Task: estimate the r2SCAN+rVV10 result for the (11-20) surface plane of O3-type sodium chromium disulfide (5.3 Å thick film).
Answer: EA 4.0 eV

Q: What does DFT-r2SCAN give for the (11-20) surface of Li4NCl (space group R-3m) (3.6 Å film)?
A: The EA is 1.6 eV.

Q: What does HSE06@PBE give for the V_{S}× defect (site 2 of 3) in a sheet of WSSe (periodic cell with 27 atoms) (remark: doubtful)?
A: The EA is 4.0 eV.

Q: What does DFT-PBEsol give for the (11-20) surface plane of CdZnS₂ (space group R3m, #160) (3.9 Å thick film)?
A: The EA is 3.7 eV.